First-principles data

With DFT-LDA, we obtain for 2H-AlN (ε_biax = +1.6% in the (10-10) plane) a static ε_r of 9. In the lab, unstrained AlN (wurtzite, P63mc) shows a static permittivity of 8.5 (300 K).
Calculations on BiTeCl (space group P6_3mc, no. 186) (+1.5% axial strain in the [0001] direction) with r2SCAN+D3(BJ) yield a hole conductivity effective mass (directional harmonic mean) of 0.827 mₑ, an energy relative to the unstrained structure of 0.426 meV atom⁻¹ and an axial stress under uniaxial loading (tensile positive) of 0.270 GPa.
Calculations on CdSb4 (space group P2_1/c, no. 14) with revPBE+D3(BJ) yield an average DOS within approximately ±0.2 eV of the Fermi level of 0.083 states/eV per atom.
With GGA-PBEsol, we obtain for TiSnS4 (space group I-4) (-3% uniaxial strain along [001]) an energy relative to the unstrained structure of 1.361 meV atom⁻¹ and an axial stress under uniaxial loading (tensile positive) of -0.535 GPa.